DFT results

ωB97X-D3(BJ) predicts that the reactant complex of the gas-phase ligand exchange BH2Br + AlH3 → BH3 + AlH2Br (singlet) has a Al-Br distance (bond that the reaction forms) of 3.52 Å and a Al-Br Mayer bond order (bond that the reaction forms) of 0.05.